DFT results

HfMo<sub>2</sub> on Si(110) was studied in DFT-r2SCAN, where its interface energy per unit area equals 0.16 J m⁻².

Within DFT-r2SCAN, Ni4B3 on AlN(000-1) is found to have an interface energy per unit area of 2.10 J m⁻².

Within DFT-r2SCAN, Lu5Si3 on Si(001), with segregated H is found to have an interface energy per unit area of 0.76 J m⁻².

Er<sub>3</sub>Si<sub>5</sub> on Si(110), with segregated Ga was studied in DFT-r2SCAN, where its interface energy per unit area equals 0.55 J m⁻².

Within DFT-r2SCAN, Ru on β-Ga<sub>2</sub>O<sub>3</sub>(-201) is found to have an interface energy per unit area of 3.01 J m⁻².

Ti<sub>4</sub>P<sub>3</sub> on AlGaN<sub>2</sub>(0001) was studied in DFT-r2SCAN, where its interface energy per unit area equals 0.29 J m⁻².

Within DFT-r2SCAN, Y on 4H-SiC(000-1) is found to have an interface energy per unit area of 0.15 J m⁻².

Hf5Si3 on Si(111), with segregated Ge was studied in DFT-r2SCAN, where its interface energy per unit area equals 1.08 J m⁻².

Y<sub>5</sub>Ge<sub>3</sub> on Si(001) was studied in DFT-r2SCAN, where its interface energy per unit area equals 0.33 J m⁻².

RhTe on AlGaN<sub>2</sub>(0001) was studied in DFT-r2SCAN, where its interface energy per unit area equals 1.57 J m⁻².

Within DFT-r2SCAN, ReSi on Si(001) is found to have an interface energy per unit area of 1.55 J m⁻².

Within DFT-r2SCAN, ErZn<sub>12</sub> on 4H-SiC(0001) is found to have an interface energy per unit area of 1.90 J m⁻².

WB on diamond(111) was studied in DFT-r2SCAN, where its interface energy per unit area equals 3.79 J m⁻².

Within DFT-r2SCAN, ScAg on AlN(10-10) is found to have an interface energy per unit area of 0.66 J m⁻².

Within DFT-r2SCAN, ZrAl<sub>3</sub> on InGaAs<sub>2</sub>(001) is found to have an interface energy per unit area of 0.74 J m⁻².

Within DFT-r2SCAN, ZrGe2 on c-BN(110) is found to have an interface energy per unit area of 2.63 J m⁻².

IrSi on Si(001), with segregated Te was studied in DFT-r2SCAN, where its interface energy per unit area equals 1.28 J m⁻².

Ti3AlC2 on CdS(0001) was studied in DFT-r2SCAN, where its interface energy per unit area equals -2.33 J m⁻².

Within DFT-r2SCAN, CoAl on GaN(000-1) is found to have an interface energy per unit area of 0.84 J m⁻².

Within DFT-r2SCAN, TiSi on Si(111), with segregated Se is found to have an interface energy per unit area of 1.16 J m⁻².

YSb on AlAs(110) was studied in DFT-r2SCAN, where its interface energy per unit area equals 0.78 J m⁻².

Y<sub>2</sub>In on 4H-SiC(0001) was studied in DFT-r2SCAN, where its interface energy per unit area equals 1.58 J m⁻².

Within DFT-r2SCAN, Zr<sub>5</sub>Ge<sub>3</sub> on ZnTe(001) is found to have an interface energy per unit area of 0.26 J m⁻².

AuCu on Si(110) was studied in DFT-r2SCAN, where its interface energy per unit area equals 0.71 J m⁻².